First-principles data

We ran HSE06 on r2SCAN geometries on an O atom (neighbours Zn at 1.92 Å (which has 4 O), Zn at 1.94 Å (4 O), In at 2.05 Å (3 O); 2.83 Å from the defect) at an O vacancy (charge +1; the missing O was bonded to 2 In and 2 Zn; nearest metals In at 1.8 Å, In at 2.3 Å, Zn at 2.5 Å, Zn at 2.9 Å and Zn at 2.9 Å) in amorphous ternary oxide containing indium and zinc in a mole ratio of 1 to 3 (remark: a learned potential made the glass; it may ionize in a larger cell; this form is never the stable one in HSE06) and found that its s-orbital spin population in the atom's PAW sphere is 0.009 electrons and its p contribution to the atom's net spin in its projector augmented-wave (PAW) sphere is 0.100 electrons.

We ran LAK on r2SCAN geometries on an O atom (neighbours Ga at 1.85 Å (which has 3 O), Ga at 1.89 Å (5 O), Zn at 1.94 Å (5 O); 3.2 Å from the defect) at an O vacancy holding one H (charge 0; as H on metal; the missing O was bonded to 1 In, 1 Ga and 2 Zn; nearest metals Ga at 1.8 Å, Zn at 2.1 Å, In at 2.4 Å, Zn at 2.5 Å and Ga at 3.5 Å) in a-InGaZnO$_4$ cooled at a rate of 3 × 10¹² K/s (remark: a learned potential made the glass; it may ionize in a larger cell; this form is never the stable one in HSE06) and found that its s-orbital spin population in the atom's PAW sphere is 0.006 electrons and its p contribution to the atom's net spin in its projector augmented-wave (PAW) sphere is 0.060 electrons.

We ran r²SCAN on an H atom (neighbours Ga at 1.66 Å (which has 3 O), Zn at 1.68 Å (3 O); nearest O at 2.79 and 2.80 Å) at an O vacancy holding one H (charge 0; as H on metal; the missing O was bonded to 1 In, 1 Ga and 1 Zn; nearest metals Ga at 1.8 Å, Zn at 1.9 Å, In at 2.7 Å, Zn at 3.0 Å and Zn at 3.3 Å) in amorphous In-Ga-Zn-O (In:Ga:Zn = 2:1:2) (remark: a learned potential made the glass; it may ionize in a larger cell; this form is never the stable one in HSE06) and found that its s-orbital spin population in the atom's PAW sphere is 0.006 electrons.

When an O atom (neighbours Ga at 1.83 Å (which has 4 O), Ga at 1.87 Å (5 O), In at 2.16 Å (5 O); 3.25 Å from the defect) at an O vacancy (charge +1; the missing O was bonded to 1 Ga and 2 Zn; nearest metals Zn at 1.6 Å, Ga at 2.0 Å, Zn at 2.2 Å, Ga at 3.2 Å and In at 3.6 Å) in amorphous In-Ga-Zn-O (In:Ga:Zn = 1:4:1) is calculated with r²SCAN (remark: a learned potential made the glass; this form is never the stable one in HSE06), the s-orbital spin population in the atom's PAW sphere is 0.003 electrons and the p contribution to the atom's net spin in its projector augmented-wave (PAW) sphere is 0.048 electrons.

When an In atom (neighbours O at 2.11, 2.13, 2.15, 2.17 and 2.26 Å; nearest metal In at 3.16 Å; 4.7 Å from the defect) at an O vacancy (charge +1; the missing O was bonded to 3 In and 1 Ga; nearest metals In at 1.9 Å, In at 2.1 Å, Ga at 2.2 Å, In at 2.7 Å and Ga at 3.3 Å) in amorphous ternary oxide containing indium and gallium in a mole ratio of 2 to 1 is calculated with HSE06 on r2SCAN geometries (remark: a learned potential made the glass; this form is never the stable one in HSE06), the s-orbital spin population in the atom's PAW sphere is 0.001 electrons, the p contribution to the atom's net spin in its projector augmented-wave (PAW) sphere is 0.001 electrons and the d contribution to the atomic spin moment inside the PAW sphere is 0.000 electrons.

When an O atom (neighbours Zn at 1.88 Å (which has 2 O), Zn at 2.01 Å (3 O), Ga at 2.05 Å (5 O), Zn at 2.23 Å (4 O); 2.55 Å from the defect) at an O vacancy holding one H (charge 0; as H on metal; the missing O was bonded to 4 Zn; nearest metals Zn at 1.8 Å, Zn at 1.8 Å, Zn at 2.2 Å, Zn at 2.7 Å and Zn at 3.3 Å) in amorphous ternary oxide containing gallium and zinc in a mole ratio of 1 to 5 is calculated with r²SCAN (remark: a learned potential made the glass; it may ionize in a larger cell; this form is never the stable one in HSE06), the s-orbital spin population in the atom's PAW sphere is 0.006 electrons and the p contribution to the atom's net spin in its projector augmented-wave (PAW) sphere is 0.058 electrons.

When a Zn atom (neighbours O at 1.96, 1.99, 2.08 and 2.32 Å; nearest metal Ga at 2.78 Å; 1.64 Å from the defect) at an O vacancy (charge +1; the missing O was bonded to 2 Ga and 1 Zn; nearest metals Zn at 1.6 Å, Ga at 1.7 Å, Ga at 2.7 Å, Ga at 3.2 Å and Ga at 3.5 Å) in amorphous Ga-Zn oxide (Ga:Zn = 2:1) is calculated with HSE06 on r2SCAN geometries (remark: a learned potential made the glass; this form is never the stable one in HSE06), the s-orbital spin population in the atom's PAW sphere is 0.032 electrons, the p contribution to the atom's net spin in its projector augmented-wave (PAW) sphere is 0.040 electrons and the d contribution to the atomic spin moment inside the PAW sphere is 0.010 electrons.

We ran r²SCAN on an O atom (neighbours In at 2.12 Å (which has 6 O), In at 2.14 Å (3 O), Zn at 2.15 Å (4 O), In at 2.20 Å (5 O); 2.47 Å from the defect) at an O vacancy holding one H (charge 0; as H on metal; the missing O was bonded to 3 In; nearest metals In at 2.0 Å, In at 2.0 Å, In at 2.7 Å, In at 3.4 Å and In at 3.5 Å) in amorphous ternary oxide containing indium and zinc in a mole ratio of 2 to 1 (remark: a learned potential made the glass; it may ionize in a larger cell; this form is never the stable one in HSE06) and found that its s-orbital spin population in the atom's PAW sphere is 0.003 electrons and its p contribution to the atom's net spin in its projector augmented-wave (PAW) sphere is 0.036 electrons.

We ran HSE06 on r2SCAN geometries on an O atom (neighbours Ga at 1.83 Å (which has 4 O), Ga at 1.88 Å (4 O), In at 2.09 Å (4 O); 2.98 Å from the defect) at an O vacancy (charge +1; the missing O was bonded to 1 In and 2 Ga; nearest metals Ga at 1.8 Å, In at 2.0 Å, Ga at 2.5 Å, Ga at 3.4 Å and Ga at 3.5 Å) in amorphous ternary oxide containing indium and gallium in a mole ratio of 1 to 5 (remark: a learned potential made the glass) and found that its s-orbital spin population in the atom's PAW sphere is 0.009 electrons and its p contribution to the atom's net spin in its projector augmented-wave (PAW) sphere is 0.055 electrons.

When an O atom (neighbours Zn at 1.89 Å (which has 3 O), Zn at 1.91 Å (4 O), In at 2.03 Å (4 O); 3.22 Å from the defect) at an O vacancy (charge +1; the missing O was bonded to 1 In and 3 Zn; nearest metals Zn at 1.3 Å, Zn at 1.7 Å, Zn at 2.3 Å, In at 2.6 Å and Zn at 3.3 Å) in amorphous ternary oxide containing indium and zinc in a mole ratio of 1 to 5 is calculated with r²SCAN (remark: a learned potential made the glass; it may ionize in a larger cell; this form is never the stable one in HSE06), the s-orbital spin population in the atom's PAW sphere is 0.002 electrons and the p contribution to the atom's net spin in its projector augmented-wave (PAW) sphere is 0.037 electrons.

We ran r²SCAN on an O atom (neighbours Ga at 1.90 Å (which has 4 O), Ga at 1.91 Å (4 O), Ga at 2.00 Å (5 O); 2.62 Å from the defect) at an O vacancy (charge +1; the missing O was bonded to 3 Ga; nearest metals Ga at 1.8 Å, Ga at 1.8 Å, Ga at 1.9 Å, Ga at 3.4 Å and Ga at 3.5 Å) in Ga$_2$O$_3$ with an amorphous structure (remark: a learned potential made the glass; this form is never the stable one in HSE06) and found that its s-orbital spin population in the atom's PAW sphere is 0.008 electrons and its p contribution to the atom's net spin in its projector augmented-wave (PAW) sphere is 0.065 electrons.

When an In atom (neighbours O at 2.09, 2.11, 2.15, 2.17 and 2.34 Å; nearest metal Ga at 3.04 Å; 4.83 Å from the defect) at an O vacancy holding two H (charge +1; as H2; the missing O was bonded to 1 In, 1 Ga and 1 Zn; nearest metals Ga at 2.0 Å, Zn at 2.0 Å, In at 2.9 Å, Ga at 3.1 Å and Ga at 3.2 Å) in amorphous In-Ga-Zn-O (In:Ga:Zn = 1:2:1) is calculated with HSE06 on r2SCAN geometries (remark: a learned potential made the glass; this form is never the stable one in HSE06), the s-orbital spin population in the atom's PAW sphere is 0.004 electrons, the p contribution to the atom's net spin in its projector augmented-wave (PAW) sphere is 0.000 electrons and the d contribution to the atomic spin moment inside the PAW sphere is 0.000 electrons.

We ran HSE06 on r2SCAN geometries on a Ga atom (neighbours O at 1.82, 1.88 and 1.90 Å; nearest metal Zn at 2.90 Å; 1.72 Å from the defect) with the most spin in its sphere at an O vacancy (charge +1; the missing O was bonded to 2 Ga and 1 Zn; nearest metals Ga at 1.7 Å, Ga at 1.7 Å, Zn at 2.0 Å, Zn at 3.1 Å and Zn at 3.5 Å) in amorphous In-Ga-Zn-O (In:Ga:Zn = 1:3:6) (remark: a learned potential made the glass; this form is never the stable one in HSE06) and found that its s-orbital spin population in the atom's PAW sphere is 0.140 electrons, its p contribution to the atom's net spin in its projector augmented-wave (PAW) sphere is 0.127 electrons and its d contribution to the atomic spin moment inside the PAW sphere is 0.007 electrons.

When an In atom (neighbours O at 2.13, 2.22, 2.24, 2.42 and 2.43 Å; H at 1.88 Å; nearest metal Zn at 3.10 Å; 1.88 Å from the defect) at an O vacancy holding one H (charge 0; as H on metal; the missing O was bonded to 2 In and 2 Zn; nearest metals In at 1.9 Å, Zn at 2.0 Å, Zn at 2.2 Å, In at 2.7 Å and Zn at 3.5 Å) in amorphous In-Ga-Zn-O (In:Ga:Zn = 1:1:2) is calculated with HSE06 on r2SCAN geometries (remark: a learned potential made the glass; this form is never the stable one in HSE06), the s-orbital spin population in the atom's PAW sphere is 0.008 electrons, the p contribution to the atom's net spin in its projector augmented-wave (PAW) sphere is 0.006 electrons and the d contribution to the atomic spin moment inside the PAW sphere is 0.002 electrons.

When an O atom (neighbours Zn at 1.95 Å (which has 3 O), Zn at 1.97 Å (4 O), Zn at 2.07 Å (4 O), Zn at 2.09 Å (4 O); 2.71 Å from the defect) at interstitial H (charge 0; as H on metal; nearest metals Zn at 1.7 Å, Zn at 1.9 Å, Ga at 2.9 Å, Zn at 3.6 Å and Ga at 3.7 Å) in amorphous ternary oxide containing gallium and zinc in a mole ratio of 1 to 2 is calculated with HSE06 on r2SCAN geometries (remark: a learned potential made the glass; the structure isn't a minimum in HSE06; this form is never the stable one in HSE06), the s-orbital spin population in the atom's PAW sphere is 0.004 electrons and the p contribution to the atom's net spin in its projector augmented-wave (PAW) sphere is 0.106 electrons.

When an In atom (neighbours O at 2.08, 2.08, 2.13, 2.20 and 2.22 Å; nearest metal Ga at 3.18 Å; 4.36 Å from the defect) at an O vacancy (charge +1; the missing O was bonded to 3 In and 1 Ga; nearest metals Ga at 1.7 Å, In at 2.2 Å, In at 2.5 Å, In at 2.9 Å and In at 3.4 Å) in amorphous In-Ga-Zn oxide (In:Ga:Zn = 3:1:1) is calculated with HSE06 on r2SCAN geometries (remark: a learned potential made the glass; this form is never the stable one in HSE06), the s-orbital spin population in the atom's PAW sphere is 0.002 electrons, the p contribution to the atom's net spin in its projector augmented-wave (PAW) sphere is 0.000 electrons and the d contribution to the atomic spin moment inside the PAW sphere is 0.000 electrons.

When a Ga atom (neighbours O at 1.84, 1.88 and 1.89 Å; nearest metal Ga at 3.17 Å; 1.64 Å from the defect) with the most spin in its sphere at an O vacancy (charge +1; the missing O was bonded to 3 Ga; nearest metals Ga at 1.6 Å, Ga at 2.3 Å, Ga at 2.5 Å, Ga at 2.9 Å and Ga at 3.3 Å) in amorphous ternary oxide containing gallium and zinc in a mole ratio of 5 to 1 is calculated with HSE06 on r2SCAN geometries (remark: a learned potential made the glass; it may ionize in a larger cell; this form is never the stable one in HSE06), the s-orbital spin population in the atom's PAW sphere is 0.157 electrons, the p contribution to the atom's net spin in its projector augmented-wave (PAW) sphere is 0.123 electrons and the d contribution to the atomic spin moment inside the PAW sphere is 0.005 electrons.

We ran r²SCAN on a Zn atom (neighbours O at 1.94, 1.94, 1.98 and 2.15 Å; H at 1.87 Å; nearest metal Ga at 2.98 Å; 1.87 Å from the defect) at interstitial H (charge 0; as H on metal; nearest metals Zn at 1.8 Å, Zn at 1.9 Å, Zn at 3.0 Å, Ga at 3.2 Å and Zn at 3.3 Å) in amorphous ternary oxide containing gallium and zinc in a mole ratio of 1 to 1 (remark: a learned potential made the glass; the structure isn't a minimum in HSE06; this form is never the stable one in HSE06) and found that its s-orbital spin population in the atom's PAW sphere is -0.010 electrons, its p contribution to the atom's net spin in its projector augmented-wave (PAW) sphere is -0.003 electrons and its d contribution to the atomic spin moment inside the PAW sphere is 0.073 electrons.

We ran HSE06 on r2SCAN geometries on an In atom (neighbours O at 2.10, 2.14, 2.15, 2.18 and 2.19 Å; nearest metal Ga at 3.01 Å; 2.41 Å from the defect) at an O vacancy (charge +1; the missing O was bonded to 3 In and 1 Ga; nearest metals Ga at 1.8 Å, In at 2.4 Å, In at 2.5 Å, In at 2.6 Å and Zn at 3.0 Å) in amorphous In-Ga-Zn-O (In:Ga:Zn = 1:3:2) (remark: a learned potential made the glass; this form is never the stable one in HSE06) and found that its s-orbital spin population in the atom's PAW sphere is 0.010 electrons, its p contribution to the atom's net spin in its projector augmented-wave (PAW) sphere is 0.007 electrons and its d contribution to the atomic spin moment inside the PAW sphere is 0.003 electrons.

When an In atom (neighbours O at 2.04, 2.18, 2.20, 2.24, 2.31 and 2.31 Å; nearest metal Zn at 3.18 Å; 5.31 Å from the defect) at an O vacancy (charge +1; the missing O was bonded to 1 In, 1 Ga and 1 Zn; nearest metals Ga at 1.9 Å, Zn at 2.3 Å, In at 2.6 Å, Zn at 3.0 Å and In at 3.5 Å) in amorphous In-Ga-Zn-O (In:Ga:Zn = 4:2:3) is calculated with HSE06 on r2SCAN geometries (remark: a learned potential made the glass; it may ionize in a larger cell; this form is never the stable one in HSE06), the s-orbital spin population in the atom's PAW sphere is 0.003 electrons, the p contribution to the atom's net spin in its projector augmented-wave (PAW) sphere is 0.002 electrons and the d contribution to the atomic spin moment inside the PAW sphere is 0.001 electrons.

We ran HSE06 on r2SCAN geometries on a Ga atom (neighbours O at 1.80, 1.83 and 1.90 Å; nearest metal In at 2.95 Å; 2.37 Å from the defect) with the most spin in its sphere at an O vacancy (charge +1; the missing O was bonded to 1 In, 1 Ga and 1 Zn; nearest metals Zn at 2.1 Å, In at 2.4 Å, Ga at 2.4 Å, Ga at 2.6 Å and Zn at 3.2 Å) in amorphous In-Ga-Zn-O (In:Ga:Zn = 3:2:1) (remark: a learned potential made the glass; this form is never the stable one in HSE06) and found that its s-orbital spin population in the atom's PAW sphere is 0.066 electrons, its p contribution to the atom's net spin in its projector augmented-wave (PAW) sphere is 0.093 electrons and its d contribution to the atomic spin moment inside the PAW sphere is 0.015 electrons.

We ran r²SCAN on an In atom (neighbours O at 2.11, 2.16, 2.19, 2.20, 2.26 and 2.37 Å; nearest metal Zn at 2.92 Å; 5.16 Å from the defect) at an O vacancy (charge +1; the missing O was bonded to 2 In and 2 Zn; nearest metals Zn at 1.9 Å, In at 2.0 Å, In at 2.1 Å, Zn at 2.3 Å and Zn at 3.1 Å) in amorphous In-Zn oxide (In:Zn = 1:1) (remark: a learned potential made the glass; it may ionize in a larger cell; this form is never the stable one in HSE06) and found that its s-orbital spin population in the atom's PAW sphere is 0.003 electrons, its p contribution to the atom's net spin in its projector augmented-wave (PAW) sphere is 0.001 electrons and its d contribution to the atomic spin moment inside the PAW sphere is 0.000 electrons.

We ran HSE06 on r2SCAN geometries on a Zn atom (neighbours O at 1.85, 1.96 and 2.06 Å; nearest metal Zn at 2.57 Å; 1.89 Å from the defect) with the most spin in its sphere at an O vacancy (charge +1; the missing O was bonded to 1 In, 1 Ga and 2 Zn; nearest metals Zn at 1.9 Å, Zn at 1.9 Å, Ga at 2.0 Å, In at 2.4 Å and In at 3.3 Å) in amorphous In-Ga-Zn-O (In:Ga:Zn = 2:3:1) (remark: a learned potential made the glass; the structure isn't a minimum in HSE06; this form is never the stable one in HSE06) and found that its s-orbital spin population in the atom's PAW sphere is 0.063 electrons, its p contribution to the atom's net spin in its projector augmented-wave (PAW) sphere is 0.066 electrons and its d contribution to the atomic spin moment inside the PAW sphere is 0.007 electrons.